First-principles data

According to r2SCAN meta-GGA, an ordered alloy with Cd on 1 of 8 Ga sites in GaAs [F-43m] (neutral Ga7CdAs8 cell of symmetry F-43m, in shear on (111) along [11-2], other stresses relaxed) has a volumetric strain at a shear strain of 21% of -1.1 %, a volumetric strain at a shear strain of 24.5% of -1.5 %, a volumetric strain at a shear strain of 28% of -1.9 %, a volumetric strain at a shear strain of 31.5% of -2.5 %, a volumetric strain at a shear strain of 35% of -3.1 % and a volumetric strain at a shear strain of 38.5% of -3.8 %.

At the r2SCAN meta-GGA level, RuSi [Pm-3m] (in shear on (001) along [100], other stresses relaxed) (remark: past the first instability in r2SCAN) shows a volumetric strain at a shear strain of 14% of 1.7 %, a volumetric strain at a shear strain of 17.5% of 2.6 %, a volumetric strain at a shear strain of 21% of 3.7 %, a volumetric strain at a shear strain of 24.5% of 5.0 %, a volumetric strain at a shear strain of 28% of 6.4 % and a volumetric strain at a shear strain of 31.5% of 8.0 %.

According to r2SCAN meta-GGA, TiSi2 [P6_222, No. 180] (C40-type, sheared along [01-10] on the (0001) plane, remaining stresses relaxed to zero) has a volumetric strain at a shear strain of 1.4% of 0.0 %, a volumetric strain at a shear strain of 3.5% of 0.0 %, a volumetric strain at a shear strain of 7% of 0.0 %, a volumetric strain at a shear strain of 10.5% of 0.0 %, a volumetric strain at a shear strain of 14% of -0.1 % and a volumetric strain at a shear strain of 17.5% of -0.1 %.

According to r2SCAN meta-GGA, an ordered alloy formed by replacing 1 out of every 16 Mo atoms with Zn in Mo [Im-3m, No. 229] (Mo15Zn (Pm-3m), neutral cell, [100] uniaxial tension with lateral and shear stresses relaxed) has a volume strain εV in tension at ε = 1% of 0.4 %, a volume strain εV in tension at ε = 2.5% of 1.1 %, a volume strain εV in tension at ε = 5% of 2.1 %, a volume strain εV in tension at ε = 7.5% of 3.1 %, a volume strain εV in tension at ε = 10% of 4.0 % and a volume strain εV in tension at ε = 12.5% of 4.5 %.

According to r2SCAN meta-GGA, WC [P-6m2, No. 187] (WC-type, equibiaxial tensile strain in the (0001) plane, relaxed along the plane normal) has a ΔV/V0 at 12% biaxial strain of 21.3 % and a ΔV/V0 at 14% biaxial strain of 25.1 %.

At the r2SCAN meta-GGA level, AlAs [F-43m, No. 216] ((111)[11-2] shear at a constant hydrostatic pressure of 8 GPa, other stress components relaxed, stress and strain relative to the hydrostatic state) shows a volumetric strain at a shear strain of 42% of -6.9 %.

At the r2SCAN meta-GGA level, IrAl3 [P6_3/mmc, No. 194] (Na3As-type, (11-20)[1-100] shear, other stress components relaxed) shows a volumetric strain at a shear strain of 1.4% of 0.0 %, a volumetric strain at a shear strain of 3.5% of 0.1 %, a volumetric strain at a shear strain of 7% of 0.4 %, a volumetric strain at a shear strain of 10.5% of 1.0 %, a volumetric strain at a shear strain of 14% of 1.6 % and a volumetric strain at a shear strain of 17.5% of 2.4 %.

At the r2SCAN meta-GGA level, Ru [Fm-3m, No. 225] (under (110)[1-10] shear, all other stress components relaxed) (remark: past the first instability in r2SCAN) shows a volumetric strain at a shear strain of 29.8% of 2.8 % and a volumetric strain at a shear strain of 31.5% of 3.0 %.

At the r2SCAN meta-GGA level, ZnS [P63mc] (wurtzite structure, in tension along [0001], other stresses relaxed) shows a volume strain εV in tension at ε = 13.3% of 9.1 % and a volume strain εV in tension at ε = 15% of 11.1 %.

According to r2SCAN meta-GGA, SiO2 [P4_12_12, No. 92] (low cristobalite, (011)[100] shear, all other stress components relaxed) has a volumetric strain at a shear strain of 42% of -14.4 %, a volumetric strain at a shear strain of 45.5% of -15.3 % and a volumetric strain at a shear strain of 47.2% of -15.4 %.

According to r2SCAN meta-GGA, ZnTe [F-43m, No. 216] (under (111)[1-10] shear, all other stress components relaxed) has a volumetric strain at a shear strain of 42% of -5.0 % and a volumetric strain at a shear strain of 45.5% of -5.7 %.

At the r2SCAN meta-GGA level, BP [F-43m, No. 216] (under uniaxial tension along [100], all other stress components relaxed) (remark: past the first instability in r2SCAN) shows a volume strain εV in tension at ε = 30% of 29.0 %, a volume strain εV in tension at ε = 32.5% of 31.6 %, a volume strain εV in tension at ε = 35% of 33.8 %, a volume strain εV in tension at ε = 37.5% of 36.3 % and a volume strain εV in tension at ε = 40% of 37.5 %.

At the r2SCAN meta-GGA level, SiC [F-43m, No. 216] (under uniaxial compression along [100], all other stress components relaxed) shows a (V − V0)/V0 at 24% strain in compression of -10.7 %, a (V − V0)/V0 at 26% strain in compression of -11.5 %, a (V − V0)/V0 at 28% strain in compression of -12.4 % and a (V − V0)/V0 at 30% strain in compression of -13.4 %.

At the r2SCAN meta-GGA level, Zr [P6_3/mmc, No. 194] (under (10-10)[-12-10] shear, all other stress components relaxed) shows a volumetric strain at a shear strain of 8.8% of -0.1 %, a volumetric strain at a shear strain of 9.6% of -0.1 %, a volumetric strain at a shear strain of 10.5% of -0.2 % and a volumetric strain at a shear strain of 14% of -0.6 %.

At the r2SCAN meta-GGA level, KTaO3 [Pm-3m, No. 221] (cubic perovskite, [110] uniaxial-stress tensile loading, transverse and shear stresses relaxed) (remark: run without spin, though a magnetic state lies lower at the highest stress; past the first instability in r2SCAN) shows a volume strain εV in tension at ε = 15% of 8.5 %, a volume strain εV in tension at ε = 17.5% of 10.3 %, a volume strain εV in tension at ε = 20% of 12.1 %, a volume strain εV in tension at ε = 22.5% of 14.1 %, a volume strain εV in tension at ε = 25% of 16.2 % and a volume strain εV in tension at ε = 27.5% of 18.3 %.

At the r2SCAN meta-GGA level, Be [P6_3/mmc, No. 194] (under uniaxial tension along [2-1-10], all other stress components relaxed) shows a volume strain εV in tension at ε = 1% of 0.9 %, a volume strain εV in tension at ε = 2.5% of 2.1 %, a volume strain εV in tension at ε = 5% of 4.1 %, a volume strain εV in tension at ε = 7.5% of 5.8 %, a volume strain εV in tension at ε = 10% of 7.1 % and a volume strain εV in tension at ε = 12.5% of 7.8 %.